Calculated properties

Compound	Symmetry	Case	Theory	Remark	Result
Cu1 Mg4 Se5	I4/mmm	+0.75% (001) biaxial strain	PBEsol	-	strain component in the direction normal to (001) -0.463 %
Fe7 Ni1	C2/m	[100] axis strained by +1.6%, remaining dimensions unchanged	PBE	-	average nearest-neighbor distance 2.473 Å; minimum first-shell distance around Ni 2.473 Å; maximum distance from Ni to its first-shell neighbors 2.513 Å
Ba2 O5 Sb2	P21/c	+1% (001) biaxial strain	r2SCAN	-	V/N 18.1 Å^3/atom
Hf3 S1 Se7 Ti1	-	freestanding sheet, in-plane strain: +4%, biaxial	PBEsol	-	calculated lowest direct bandgap 0.414 eV
N5 Ti4 Zr1	Immm	under an applied pressure of 3 GPa	PBEsol	-	V/N 9.7 Å^3/atom
Eu2 S1 Te1	P4/mmm	-	PBE	-	E_f -1.84 eV atom⁻¹
Co1 Fe1	P-6m2	ε_[0001] = -1%, uniaxial	PET-OMAD-S (machine-learned potential)	-	strain energy 1.608 meV atom⁻¹; axial stress under uniaxial loading (tensile positive) -5.194 GPa
rhombohedral Sb	-	-	PW91	doubtful	DOS within ~0.4 eV of EF 0.174 states/eV per atom